## Cs₂AgF₆ (I4/mmm, no. 139)
r2SCAN meta-GGA results
energy to give off F2: 1.58 eV per molecule
mass that the first step gives off as F2: 3.9 %